Task: estimate the r2SCAN result for RbCdCl₂Br (No. 123) (+1% uniaxial strain along [001]) (remark: doubtful).
Answer: harmonic mean of the directional hole effective masses 0.583 mₑ

Task: estimate the optB88-vdW result for NaAg₂InCl₆ (sodium silver indium chloride) (No. 146).
Answer: harmonic mean of the directional hole effective masses 3.127 mₑ

Q: What does PBEsol give for Sn₄GeTe₅ (No. 79) (remark: doubtful: the gap is so narrow that the bands may be inverted)?
A: The harmonic mean of the directional hole effective masses is 0.152 mₑ.

Q: What does r2SCAN+D3(BJ) give for SiBiTe₃ (No. 148)?
A: The harmonic mean of the directional hole effective masses is 0.607 mₑ.

Q: What does LDA+U give for germanium dioxide (GeO₂) (No. 194) (remark: doubtful)?
A: The harmonic mean of the directional hole effective masses is 2.041 mₑ.

Q: What does PBEsol give for Rh4P4Se3S (R3)?
A: The harmonic mean of the directional hole effective masses is 0.372 mₑ.

Q: What does LDA give for CsScSe2 (C2/c)?
A: The harmonic mean of the directional hole effective masses is 1.343 mₑ.

Q: What does r2SCAN give for ZrMnO₄ (zirconium manganese oxide) (No. 14) (at 3 GPa) (remark: doubtful)?
A: The harmonic mean of the directional hole effective masses is 2.596 mₑ.

Task: estimate the PBEsol result for Rb2NbSeCl5 (I4mm).
Answer: harmonic mean of the directional hole effective masses 1.234 mₑ and optical transition energy (median) 5.489 eV

Task: estimate the rVV10 result for C₄H₃IN₂ (No. 62).
Answer: harmonic mean of the directional hole effective masses 1.623 mₑ, VRH shear modulus G 5.83 GPa, VRH Young's modulus 15.50 GPa and Voigt-Reuss-Hill Poisson ratio ν_VRH 0.328

Q: What does rVV10 give for C5FeO5 (C2/c) (+2% biaxial strain in the (001) plane) (remark: doubtful: two programs disagree under rVV10)?
A: The harmonic mean of the directional hole effective masses is 6.223 mₑ.

Q: What does r2SCAN give for Rb₂Na₃Br₅ (rubidium sodium bromide) (No. 12)?
A: The harmonic mean of the directional hole effective masses is 1.395 mₑ.